DFT results

* Ge(GeH3)2F–H species in the aqueous phase, reactant state, dash marks the bond to be attacked: ωB97M-V/SMD//B3LYP-D4 Ge-H Wiberg bond order (bond to the leaving group) 0.94, intrinsic atomic orbital charge on the central Ge 0.63 e, intrinsic atomic orbital charge on the leaving H -0.09 e, HOMO energy -9.342 eV, LUMO energy (may be a diffuse state) 1.012 eV